First-principles data

Calculations on gamma-Nb₄N₃ (I4/mmm) with PBEsol+DMFT yield a largest lasting moment of a d shell in the paramagnet of 0.088 μB and a largest instantaneous moment of a d shell of 1.631 μB. With DFT-r2SCAN, we obtain for the (110) surface of Ag₃BaSb₂ (C2/m) (13.2 Å film) a density of states within about 0.2 eV of the Fermi level of 0.174 states/eV per atom. Calculations on the (100) surface of Ni₅Pt₂ (C2/m) (4.0 Å film) with PBEsol+DMFT yield a largest lasting moment of a d shell in the paramagnet of 0.672 μB, a largest instantaneous moment of a d shell of 1.065 μB and a mass enhancement of the quasiparticles of 3.041. With DFT-PBEsol, we obtain for a (101) film of WRh3Al2 (about 11 Å thick ({301} on the underlying tetragonal axes), with Co for the outermost Al) a density of states within about 0.2 eV of the Fermi level of 0.699 states/eV per atom, a spin polarisation near the Fermi level of -20.29 % and a largest spin moment on one atom of 2.071 μB. Calculations on Ga9TeSe5S3 (P31m) (middle pair) with SCAN (remark: doubtful: it includes the strain energy of another functional's geometry) yield an interaction energy of the pair (negative for attraction) of -0.004 eV. With DFT-HSE06, we obtain for Co₂CdF₆ (P-31m) a lattice constant a of 5.330 Å, a lattice constant c of 4.748 Å, a density of 4.894 g/cm³, a mean distance to the nearest neighbour of 2.069 Å and a shortest distance between two atoms of 2.045 Å. With BEEF-vdW, we obtain for the (0001) surface of MnFe2Ni2 (R-3m) (4.0 Å film) (remark: doubtful: it includes the strain energy of another functional's geometry) a surface energy of 2.0 J/m². With DFT-PBEsol, we obtain for the (110) surface of Pt₄MoNb (Pmmm) (6.8 Å film) a density of states within about 0.2 eV of the Fermi level of 0.754 states/eV per atom.